formula, system, theory, remark, reaction threshold energy from thermochemistry at 0 K [eV]
"e + Al(PH3) → PH3+ + Al- + e (ion-pair production, gas phase)", -, r2SCAN-D4//ωB97X-D3(BJ), not checked against measurements, 9.55
the gas-phase dissociative electron attachment e⁻ + BCl(NEtMe) → BCl⁻ + NEtMe, -, r2SCAN-D4//ωB97X-D3(BJ), not checked against measurements, 3.63
gas-phase dissociative ionization e⁻ + WOCl4(NCMe) → WOCl3(NCMe) + Cl⁺ + 2 e⁻, NCMe: acetonitrile, r2SCAN-D4//ωB97X-D3(BJ), not checked against measurements, 15.76
gas-phase dissociative electron attachment e⁻ + Mo(iPrCp)H2 → Mo(iPrCp)H⁻ + H, -, PBE0-D3(BJ)//ωB97X-D3(BJ), not checked against measurements; a ground state's spin is unsure, 1.90
the gas-phase dissociative electron attachment e⁻ + ZrF(OH)3 → Zr(OH)3⁻ + F, -, B2GP-PLYP-D3(BJ)//ωB97X-D3(BJ), not checked against measurements, 6.40
appearance of Br⁺ from gaseous CFBr3 under electron impact (co-products: CFBr2 + 2 e⁻), -, ωB97M-V//ωB97X-D3(BJ), -, 14.19
gas-phase ion-pair formation e⁻ + VO(OiPr) → VO⁻ + OiPr⁺ (rearranged) + e⁻, -, PBE0-D3(BJ)//ωB97X-D3(BJ), not checked against measurements, 8.52
the gas-phase dissociative electron attachment e⁻ + Hf(EtCp)(NMe2)2 → Hf(NMe2)2 + EtCp⁻, -, r2SCAN-D4//ωB97X-D3(BJ), not checked against measurements, 2.78
dissociative electron attachment to gas-phase SOBr yielding Br⁻ and SO, -, CCSD(T)//ωB97X-D3(BJ), not checked against measurements, -1.54
gas-phase electron-impact dissociative ionization e + C4H2 → C2H⁺ + C2H + 2e, parent molecule: butadiyne, r2SCAN-D4//ωB97X-D3(BJ), -, 18.32
the gas-phase dissociative electron attachment e⁻ + TiClBr → TiCl⁻ + Br, -, B2GP-PLYP-D3(BJ)//ωB97X-D3(BJ), not checked against measurements, 3.31
EI fragmentation AcOH + e⁻ → [CH3]⁺ + HOCO + 2e⁻ (gas phase), parent molecule: acetic acid, B2GP-PLYP-D3(BJ)//ωB97X-D3(BJ), this method's mean absolute error is over its lab check's limit, 13.74
the gas-phase ion-pair formation e⁻ + GeH2I2 → GeH2I⁺ + I⁻ + e⁻, -, r2SCAN-D4//ωB97X-D3(BJ), not checked against measurements, 7.44
gas-phase dissociative ionization e⁻ + ReO(NMe2) → Re(NMe2) + O⁺ + 2 e⁻, -, B2GP-PLYP-D3(BJ)//ωB97X-D3(BJ), not checked against measurements, 20.78
the gas-phase dissociative electron attachment e⁻ + Co(C2Me2)(CO)(NO) → Co(C2Me2)(CO) + NO⁻, C2Me2: 2-butyne, B2GP-PLYP-D3(BJ)//ωB97X-D3(BJ), not checked against measurements; spin-contaminated; an electronic state is unsure, 2.29
gas-phase dissociative electron attachment e⁻ + BBr3(SMe2) → BBr2(SMe2) + Br⁻, -, ωB97M-V//ωB97X-D3(BJ), not checked against measurements, 0.71
gas-phase dissociative ionization e⁻ + AlF3(py) → AlF2(py)⁺ + F + 2 e⁻, py: pyridine, ωB97M-V//ωB97X-D3(BJ), not checked against measurements, 12.64
the gas-phase dissociative electron attachment e⁻ + LaCl2(NCO) → LaCl2 + NCO⁻, -, r2SCAN-D4//ωB97X-D3(BJ), not checked against measurements, 1.73
appearance of Cl⁺ from gaseous ReCl2 under electron impact (co-products: ReCl + 2 e⁻), -, PBE0-D3(BJ)//ωB97X-D3(BJ), not checked against measurements; a ground state's spin is unsure, 17.59
gas-phase AlCl3⁺ production via e⁻ + AlCl3(NH3) → AlCl3⁺ + NH3 + 2e⁻, -, PBE0-D3(BJ)//ωB97X-D3(BJ), not checked against measurements, 12.80
gas-phase ion-pair formation e⁻ + AlCl2(OSiMe3) → AlCl2⁻ + OSiMe3⁺ (rearranged) + e⁻, -, B2GP-PLYP-D3(BJ)//ωB97X-D3(BJ), not checked against measurements, 9.44
dissociative electron attachment to gas-phase WCl3Br yielding WCl2Br⁻ + Cl, -, PBE0-D3(BJ)//ωB97X-D3(BJ), not checked against measurements, 1.99
SnO⁺ formation from gas-phase SnO2 (e⁻ + SnO2 → SnO⁺ + O + 2e⁻), -, r2SCAN-D4//ωB97X-D3(BJ), not checked against measurements, 12.20
gas-phase ion-pair formation e⁻ + Ni(allyl) → Ni⁻ + allyl⁺ + e⁻, -, r2SCAN-D4//ωB97X-D3(BJ), not checked against measurements, 9.38